Calculated properties

| Compound | Symmetry | Method | Compression modulus [GPa] | observed |
|---|---|---|---|---|
| Al6As5P | P31m | r2SCAN+D3(BJ)-ATM | 80 | - |
| Sn2SiGe3 | Cmc21 | GGA-PBE | 54 | - |
| Ba | Im3̄m | PET-OMAD-S (machine-learned potential) | 7 | bulk modulus = 10.3 GPa (bcc) |
| PbSnSSe | R3m | GGA-PBEsol | 57 | - |